DFT results

Formula, Symmetry, Case, Method, Calculated band gap E_g [eV]
Mg3Se2S, Cmc21, -, HSE06@PBE, 3.80
MoSeTe, Pm, "two-dimensional (2D) nanosheet, 1L", HSE06, 1.84
InAl2P3, P3m1, -, PBEsol, 1.17
Te2As2S, C2/m, -, HSE06@PBE, 0.58